With rev-vdW-DF2, we obtain for the step Ni(CH$_{3}$CH(CH$_{2}$)NC(CH$_{3}$)NCH(CH$_{3}$)CH$_{3}$)* → Ni* + CH$_{3}$CH(CH$_{2}$)NC(CH$_{3}$)NCH(CH$_{3}$)CH$_{3}$* on the Al/Ni-terminated NiAl(110) surface (remark: the saddle has no imaginary mode on a rigid slab) a breaking Ni-N bond distance at the TS of 3.12 Å, a net adsorbate charge at the transition state from Bader analysis of -1.88 e and a zero-point energy correction to the forward activation energy of 0.00 eV. With rev-vdW-DF2, we obtain for the reaction NiCp(NO)* → Ni(Cp)* + NO* on Ni/Si-terminated NiSi(111) a breaking Ni-N bond distance at the TS of 2.27 Å, a magnitude of the imaginary frequency at the transition state in the rigid-slab approximation of 63 1/cm, a net adsorbate charge at the transition state from Bader analysis of -1.56 e and a zero-point energy correction to the forward activation energy of -0.03 eV.